monoclinic hafnium oxide, nitrogen–silicon complex (N_O–Si_Hf), charge +2, spin 1/2, on the O site with 3 Hf at a mean 2.08 Å, about C1 symmetry, nucleus: Hf with 7 O at 2.03 to 2.28 Å, 4.37 Å from the atom with the most spin by DFT-HSE06 (remark: the isotropic part lacks core polarization) => ¹⁷⁷Hf HFC principal value Aii (lowest in magnitude) 4.86 MHz, intermediate-magnitude principal value of the ¹⁷⁷Hf hyperfine tensor 4.95 MHz, ¹⁷⁷Hf HFC principal value Aii (greatest in magnitude) 6.68 MHz